Computed values

[r²SCAN+U] V11NiO18 (P1, triclinic): theoretical band gap in the semiconducting spin channel = 3.40 eV
[r²SCAN+U+rVV10] CuRb2I2Cl2 (Cmce, orthorhombic): Cu–Cl nearest-neighbor distance = 2.25 Å, Cu–I nearest-neighbor distance = 2.74 Å, Rb–Cl nearest-neighbor distance = 3.37 Å